Computed values

Al₃Ir (P6₃/mmc, #194), randomly distributed Al vacancies, 6.2 defects per 100 lattice sites, i.e. 8% of the Al sublattice
functional: LDA on PBEsol geometries
remark: the perfect host distorts too
density of states at the Fermi level: 0.19 states/(eV atom)

one W atom on defect-free freestanding single-layer 1T-PtSe₂
functional: RPBE on r2SCAN+rVV10 geometries
remark: not checked against measurements
through-plane migration barrier across the sheet from the landing site: 0.74 eV
penetration barrier through the sheet from the most stable site: 1.01 eV

am-Al₂O₃ with a surface F concentration of 7.2 at./nm², N atom (bonded to 2 C and Si, and to Al of the surface) of intact adsorbed SiMe3(NMe2), surface concentration Γ = 0.90 nm⁻²
functional: r2SCAN ΔSCF on r2SCAN+rVV10 geometries
remark: its lab check passed, but had no case like this; one small patch, and a learned potential made the glass; the surface is metastable, as it has a lower form; a bond of the surface opens
nitrogen 1s ionisation energy referred to the adsorbate-free surface's vacuum level after calibration against a single measured line: 406.12 eV

gaseous NbF5, name: niobium pentafluoride
functional: PBE0-D3(BJ)//ωB97X-D3(BJ)
remark: not checked against measurements
vertical IE: 14.58 eV
adiabatic ionisation energy: 13.14 eV
vertical first electron affinity: 1.13 eV
adiabatic EA: 1.80 eV
VDE of the anion: 2.53 eV

monoclinic hafnium(IV) oxide, substitutional Tc impurity at the Hf site, net magnetization 1 μB (q = -4), 0 μB (q = -5)
functional: HISS
remark: one charge is never the lowest (negative U); such barriers missed their lab check, and real ones can be far lower
classical electron capture barrier at charge -4 from the configuration coordinate diagram: 0.02 eV
Marcus barrier for electron capture in charge state -4: 0.02 eV

a free-standing (110) film of 4 cation layers cut from tetragonal (P42/nmc) Hf0.5Zr0.5O2, indexed on a 3.6 × 3.6 × 5.2 Å cell, Hf and Zr in alternate planes, with 2 H2O taken up on each face per 26 Å² cell
functional: r2SCAN+rVV10
remark: not checked against measurements; sensitive to the arrangement of H; the k-mesh can miss a band edge
average ionization potential of the two surfaces: 5.90 eV
electron affinity E_vac − EC (avg. of both sides): 1.01 eV
calculated bandgap energy (counting any surface states): 4.89 eV

aqueous cleavage of the Ge-O bond of GeH3-OH by H2O2 (keeping its O-O bond), associative attack at 1 molar etchant, with 3 more water molecules included explicitly
functional: ωB97M-V/SMD//B3LYP-D4
remark: this method missed its lab check; no saddle was found, so a constrained structure stands in for it
electronic energy of TS2 (Ge-O bond cleavage) relative to the separated reactants: -7.3 kJ/mol

gaseous VS2, name: vanadium disulfide
functional: ωB97M-V without VV10//ωB97X-D3(BJ)
remark: not checked against measurements
isotropic static electronic polarizability: 12.5 Å^3

individual W ad-atom on W(110) whose topmost layer has one in four atoms replaced by Pb
functional: RPBE
remark: the same calculation in r2SCAN+rVV10 missed its lab check on metal adatoms; the adatom is metastable, as it's lower once it enters or rearranges the surface; the added element's arrangement is assumed
adatom binding energy relative to the free atom (negative = bound): -5.519 eV

the gas-phase dissociation TaClBr⁻ → TaCl + Br⁻
functional: ωB97M-V//ωB97X-D3(BJ)
remark: not checked against measurements; includes a large, rough spin-orbit shift; a ground state's spin is unsure
ΔE_diss(0 K): 2.66 eV

TiO₂ anatase, I41/amd film in (001) orientation, strained -3% along both in-plane directions
functional: r2SCAN+rVV10
remark: not checked against measurements
mean bond distance around Ti: 1.924 Å
smallest nearest-neighbor distance around Ti: 1.893 Å
effective coordination number (ECN) of titanium: 5.8
maximum atomic displacement of Ti relative to its ideal position: 0.00 Å
maximum atomic displacement of O relative to its ideal position: 0.06 Å

clean TiN(100) surface, reaction MoO2Br2 → MoO2Br* + Br* at a full inhibitor layer of acetylacetone (enol) (bound by Hacac → C5H7O2* + ½ H2; 3.4 per nm²), less one molecule per cell,, at a gas pressure of 10 Pa, in a 1.78 nm² simulation cell
functional: transition-state theory on optB88-vdW//r2SCAN+rVV10
remark: not checked against measurements; from a constrained structure, not a true saddle; the adsorbed precursor is ionized, so this holds only at about one per cell; the top may be a constrained point on the way into the layer; with estimated vibrations
log10 of the net turnover frequency in s⁻¹ at 250 °C, neglecting competing reactions: 4.1
log10 of the net turnover frequency in s⁻¹ at 400 °C, neglecting competing reactions: 4.0
log10 of the net turnover frequency in s⁻¹ at 550 °C, neglecting competing reactions: 3.8

β-gallium oxide (C2/m, #12), point defect Nᵢ, total magnetization (μB): 2 for q = +1, 1 for q = 0, metastable minimum for q = +1
functional: r2SCAN + one-dimensional multiphonon theory with HSE06 coupling
remark: the host also self-traps holes; from an extrapolated curve; such values missed their lab check badly, and real capture can be far faster
direct MPE hole capture cross section at 300 K (initial charge 0): 1.1e-15 cm²

short-circuited NiSi₂(001)/wz-AlN(0001)/NiSi₂(001) heterostructure with each electrode terminated by its Si plane, monodomain film of 8 cation layers, NiSi₂ in the fluorite structure strained to match it, abrupt interfaces
functional: PBEsol with a finer k-mesh on r2SCAN+rVV10 geometries
remark: the same calculation in r2SCAN+rVV10 missed its lab check; an electrode reconstructed; includes any change in the interface's bonding
ΔΦB for electrons (P away from electrode − P toward electrode): -0.70 eV

amorphous In-Ga-Zn oxide (In:Ga:Zn = 1:3:2), O atom (bonded to 3 Ga; 2.71 Å from the defect) at an O vacancy holding one H (charge -1; as H on metal; the missing O was bonded to 2 Ga and 1 Zn; nearest metals Zn at 1.2 Å, Ga at 1.8 Å, Ga at 2.2 Å, Zn at 3.1 Å and Zn at 3.6 Å)
functional: DFT (r2SCAN)
remark: such values missed their lab check; a learned potential made the glass; metals trap two of the electrons, and in HSE06 such forms are almost never as stable as charge +1; includes a lasting rearrangement of the glass
¹⁷O NMR quadrupolar coupling parameter C_Q: 5.61 MHz
quadrupolar asymmetry parameter ηQ: 0.33

half-monolayer (2×1) phase of O in triply coordinated sites on Mo(110), Ru atom (in C8H8O2Ru; bonded to 4 C, and to O and 3 Mo of the surface) of reacted tricarbonyl(1,3-cyclohexadiene)ruthenium (split into C8H8O2Ru (on Mo and O) and CO (on Mo)), surface concentration Γ = 0.89 nm⁻²
functional: PBEsol ΔSCF on r2SCAN+rVV10 geometries
remark: not checked against measurements; other products may be lower; less sure for a transition metal in a compound
core-level Ru 3d5/2 binding-energy shift (relative to Ru bonded to 7 C in gaseous Ru(chd)(CO)3, after adding the adsorbate-free surface's work function): -1.93 eV

Ru(0001) with no preadsorbed species, band of the antisymmetric C-H stretch of CH2 bonded to C and S (mixed with the antisymmetric C-H stretch of CH3 bonded to C; one mode per cell) at the reacting site after the step EtSH → SEt* + H* (EtSH dissociates at a bond to H), A_cell = 1.0 nm²
functional: r2SCAN+rVV10
remark: such values missed their lab check in r2SCAN+rVV10; the product may have lower forms
wave number (harmonic): 3111 cm-1
anharmonic wavenumber estimated from a Morse potential: 2981 cm-1
ν̃_harm with H replaced by ²H: 2308 cm-1

PtAl2 (Fm-3m), Al on Pt's site paired with one Pt vacancy
functional: DFT (r2SCAN)
remark: not checked against measurements; a lower path may exist
migration volume: -0.7 Å^3
ν0 (Vineyard): 16 THz
modulus of the transition state's imaginary vibrational frequency: 1.1 THz

Pd5CdSe (P4/mmm), r2SCAN structure
functional: PBEsol + Boltzmann transport with a constant mean free path
remark: the same calculation in r2SCAN missed its lab check; a component's sign depends on the scattering that is assumed
295 K ordinary Hall coeff. (low field, B along a, − for electrons, + for holes): 3.88 ×10⁻¹⁰ m³/C
low-field ordinary RH (295 K, H ∥ c): -3.84 ×10⁻¹⁰ m³/C
orientation-averaged normal Hall coefficient at 295 K (low field, negative for n-type conduction): 1.31 ×10⁻¹⁰ m³/C

bare Ru(0001) against SiOCH (modelled by methylated amorphous SiO₂ with 2.8 Si-CH₃ and 1.4 OH per nm²), initial uptake of (2,4-dimethylpentadienyl)(ethylcyclopentadienyl)ruthenium after the inhibitor acetylacetone (enol) (100 Pa; a layer with a one-molecule gap in each cell wherever it stays), p_precursor = 10 Pa
functional: transition-state theory on r2SCAN+rVV10 (no better than guessing on published processes)
remark: this method missed its lab check on sticking probabilities; first steps on ideal surfaces, not a film's selectivity; one patch of a glass that a learned potential made; the slab may have a lower form; this approach missed its lab check on selectivity; uptake on Ru(0001) may be too high; uptake on SiOCH may be too low
decadic logarithm of the uptake rate ratio r(Ru(0001))/r(SiOCH) at 250 °C: 11.0
decadic logarithm of the uptake rate ratio r(Ru(0001))/r(SiOCH) at 350 °C: 9.2

Ge (germanium), point defect H_Ge
functional: DD-RSH-CAM
remark: a charge may not be stable; this method missed its lab check
minimum stable charge state: -3 e

OH-covered Cu₂O(100) (5.6 bridging OH per nm²), a model for native Cu oxide, reaction AlMe3 → AlMe2* + Me* (AlMe3 = trimethylaluminium), at a gas pressure of 10 Pa, in a 1.43 nm² simulation cell
functional: transition-state theory on optB88-vdW//r2SCAN+rVV10
remark: r2SCAN+rVV10 missed its lab check on sticking probabilities; the saddle covers only part of the step; with estimated vibrations
log10 of the surface reaction rate constant relative to the adsorbed state, k in s⁻¹, T = 250 °C: 2.3

polar orthorhombic (Pca21) Hf₀.₅Zr₀.₅O₂ with In on 6.25% of the cation sites and Ta on 6.25% of the cation sites, 0 GPa, Hf₁₄Zr₁₄In₂Ta₂O₆₄ quasirandom supercell, single configuration
functional: DFT (LDA)
remark: not checked against measurements
VRH bulk modulus: 225 GPa
Hill-averaged shear modulus: 111 GPa

the gas-phase dissociative electron attachment e⁻ + CBr3 → CBr2 + Br⁻
functional: CCSD(T)//ωB97X-D3(BJ)
remark: not checked against measurements
0 K thermochemical threshold energy: -1.04 eV

SrTiO₃–SrZrO₃ perovskite superlattice with (111) orientation, 1 + 1 cation planes per period, cell relaxed to zero stress, P21/c
functional: DD-PBE0 on r2SCAN+rVV10 geometries
remark: not checked against measurements
calculated bandgap energy: 4.45 eV

gas-phase reaction Al(N(CH3)2)2(acac) → Al(CH3C(O)CHC(CH2)O)(N(CH3)2) + HN(CH3)2, acac: acetylacetonate
functional: RPBE//PBE0-D3(BJ)
remark: not checked against measurements
ΔH_298K of reaction: 140.5 kJ/mol

gas-phase dissociative electron attachment e⁻ + SiMe3Et → SiMe2Et + CH3⁻
functional: ωB97M-V//ωB97X-D3(BJ)
remark: not checked against measurements
0 K thermochemical threshold energy: 3.97 eV

additional F atom in a-MoN, no ZPVE, mean of per-cell values
functional: DFT (r2SCAN)
remark: not checked against measurements; for H in metallic glasses such barriers are mostly above the measured ones; a learned potential made the glass
permeation activation energy (per atom, referenced to gas-phase F₂): -0.71 eV

HF adsorbed on bare In0.5Ga0.5As(110), coverage 0.69 per nm², intact
functional: r2SCAN+rVV10
remark: the alloy is an ordered stand-in
distortion energy of the surface on adsorption: 0.07 eV
adsorbate strain energy (distortion/interaction analysis): 0.06 eV
adsorbate-slab interaction energy, excluding deformation energies: -0.76 eV
E_ads,nl (nonlocal dispersion part of the adsorption energy): -0.08 eV
zero-point energy change upon adsorption (ΔZPE): 0.04 eV
highest harmonic wavenumber of the adsorbate: 3089 cm-1

an isolated pair of neutral As and Sn atoms, lowest electronic state found, spin-unrestricted
functional: scalar-relativistic r2SCAN
excess of α over β electrons at an interatomic distance of 0.3 Å: 1
excess of α over β electrons at an interatomic distance of 0.35 Å: 1
excess of α over β electrons at an interatomic distance of 0.45 Å: 3
excess of α over β electrons at an interatomic distance of 0.5 Å: 3
excess of α over β electrons at an interatomic distance of 0.6 Å: 3
excess of α over β electrons at an interatomic distance of 0.7 Å: 1

CoAl (cobalt aluminide) (Pm-3m, #221), freestanding 2.4 nm thick membrane with (110) surface orientation, made, 12 monolayers, 300 K, transport along [001]
functional: DFT-PBEsol
remark: not checked against measurements
conductance per unit width in the ballistic limit (Fermi energy shifted by -0.2 eV): 17.9 G₀/nm
conductance per unit width in the ballistic limit (Fermi energy shifted by -0.1 eV): 16.5 G₀/nm
conductance per unit width in the ballistic limit (Fermi energy shifted by +0.1 eV): 18.2 G₀/nm
conductance per unit width in the ballistic limit (Fermi energy shifted by +0.2 eV): 21.8 G₀/nm

an O vacancy in amorphous InGaZnO4 of low density (4.75 g/cm³), mean over sites, Fermi level at the conduction band minimum, against ½O2
functional: DD-PBE0
remark: a learned potential made the glass; not checked against measurements
energy of formation for charge state +2: 5.52 eV
energy of formation for charge state 0: 3.41 eV